When a C atom (bonded to 2 C and O) of intact adsorbed hexafluoroacetylacetone (enol) on bare m-HfO2(001) surface (coverage 0.95 per nm²) is calculated with r²SCAN on r²SCAN+rVV10 geometries (remark: the surface is metastable, as it has a lower form; at best metastable, as a reacted form is lower; a bond of the surface opens), the ground-state QTAIM charge of C is 0.72 e, the q_Bader(C) with the core hole (hole charge included) is -0.52 e and the change in adsorbate Bader electron population from the ground state to the core-hole state (overestimates electron transfer) is 0.24.
When a C atom (bonded to 3 H and N; C-N 1.49 Å; one of 7 alike) of intact adsorbed Sn(NMe2)4 on beta-Si3N4 (0001) (clean surface) (coverage 0.67 per nm²) is calculated with r²SCAN on r²SCAN+rVV10 geometries (remark: the surface is metastable, as it has a lower form), the ground-state QTAIM charge of C is 0.32 e, the q_Bader(C) with the core hole (hole charge included) is -0.80 e, the change in adsorbate Bader electron population from the ground state to the core-hole state (overestimates electron transfer) is 0.18 and the range of initial-state C 1s core-level shifts among like atoms (max − min) is 1.03 eV.
We ran r²SCAN on r²SCAN+rVV10 geometries on a C atom (bonded to 2 H, O and C; one of 3 alike) of intact adsorbed (3-aminopropyl)triethoxysilane on bare Ru(0001) surface (coverage 0.63 per nm²) and found that its ground-state QTAIM charge of C is 0.48 e, its q_Bader(C) with the core hole (hole charge included) is -0.59 e, its change in adsorbate Bader electron population from the ground state to the core-hole state (overestimates electron transfer) is 0.48 and its range of initial-state C 1s core-level shifts among like atoms (max − min) is 0.50 eV.
We ran r²SCAN on r²SCAN+rVV10 geometries on a C atom (in COS; bonded to O and S, and to C of the surface) of reacted COS (turned into C2H3OS (with CH3 from the slab, on Si)) on trimethylsilylated α-cristobalite SiO2(101) (2.4 OSiMe3/nm², 2.4 OH/nm²) (coverage 0.61 per nm²) (remark: one of several forms of this termination; other products may be lower) and found that its ground-state QTAIM charge of C is 0.24 e.
We ran r²SCAN on an added C atom (bonded to 1 Ti at 1.95 Å and 3 Hf at 2.07 to 2.19 Å; 2.1 Å into the monoclinic HfO2(010) from the electrode's outer plane) at interstitial C (2.1 Å into the monoclinic HfO2(010) from the electrode's outer plane) in a stack of (010)-oriented monoclinic HfO2 between two (001)-oriented TiN electrodes (remark: one small model of the interface; the stack has a lower, rebuilt form; includes a wider rearrangement of the stack; atoms move off their sites) and found that its ground-state QTAIM charge of C is -1.79 e and its electron gain on the core-hole atom in bands within about 1 eV of the Fermi level is 0.00.
We ran r²SCAN on r²SCAN+rVV10 geometries on a C atom (in C2H5; bonded to 3 H and C) of the adsorbed product of the step ZnEt2 → ZnEt* + Et* on bare Ni(111) surface (coverage 1.20 per nm²) (remark: the product may have lower forms) and found that its ground-state QTAIM charge of C is -0.03 e, its q_Bader(C) with the core hole (hole charge included) is -1.08 e and its change in adsorbate Bader electron population from the ground state to the core-hole state (overestimates electron transfer) is 0.56.
When a C atom (in CH3; bonded to 3 H, and to In of the surface) of the adsorbed product of the step AlMe3 → AlMe2* + Me* on bare InAs (110) substrate (coverage 0.64 per nm²) is calculated with r²SCAN on r²SCAN+rVV10 geometries (remark: the product may have lower forms), the ground-state QTAIM charge of C is -0.31 e, the q_Bader(C) with the core hole (hole charge included) is -1.20 e and the change in adsorbate Bader electron population from the ground state to the core-hole state (overestimates electron transfer) is 0.45.
We ran r²SCAN on r²SCAN+rVV10 geometries on a C atom (in C5H2F6O2; bonded to O and 2 C, and to Si of the surface) of reacted hexafluoroacetylacetone (enol) (inserted into a surface Si-Si bond) on Si(100)-(2×1), with one NH2 and one H on each dimer, and every NH2 on the same side of the row (coverage 0.85 per nm²) (remark: other products may be lower) and found that its ground-state QTAIM charge of C is 0.03 e, its q_Bader(C) with the core hole (hole charge included) is -0.69 e and its change in adsorbate Bader electron population from the ground state to the core-hole state (overestimates electron transfer) is 0.33.
We ran r²SCAN on r²SCAN+rVV10 geometries on a C atom (bonded to 3 H and C) of intact adsorbed acetic acid on pristine am-Al2O3 surface (coverage 0.90 per nm²) (remark: one small patch, and a learned potential made the glass; at best metastable, as a reacted form is lower) and found that its ground-state QTAIM charge of C is -0.01 e, its q_Bader(C) with the core hole (hole charge included) is -1.16 e and its change in adsorbate Bader electron population from the ground state to the core-hole state (overestimates electron transfer) is 0.10.
When a C atom (bonded to H, 2 C and Mo; C-C 1.45 to 1.46 Å, C-Mo 2.23 Å) of intact adsorbed Mo(C6H6)2 on bare Co(0001) surface (coverage 1.19 per nm²) is calculated with r²SCAN on r²SCAN+rVV10 geometries (remark: partly dissociated, with a bond stretched by over 18%), the ground-state QTAIM charge of C is -0.17 e, the q_Bader(C) with the core hole (hole charge included) is -1.23 e and the change in adsorbate Bader electron population from the ground state to the core-hole state (overestimates electron transfer) is 0.95.
When a C atom (bonded to 3 H and O) of intact adsorbed SiMe3(OMe) on clean, distorted cubic TaN(100) surface (coverage 0.65 per nm²) is calculated with r²SCAN on r²SCAN+rVV10 geometries (remark: the thin slab distorts; the surface is metastable, as it has a lower form; at best metastable, as a reacted form is lower), the ground-state QTAIM charge of C is 0.39 e, the q_Bader(C) with the core hole (hole charge included) is -0.75 e and the change in adsorbate Bader electron population from the ground state to the core-hole state (overestimates electron transfer) is 0.56.